Calculated properties

GLLB-SC predicts that Tl2CdSiS4 (space group I-42m) (on the lattice of Tl2CdGeS4) has an average electron effective mass of 0.45 m_e.
HSE06 gives cubic Cl6 Cs1 V1 (space group F-43m) an average electron effective mass of 3.20 m_e.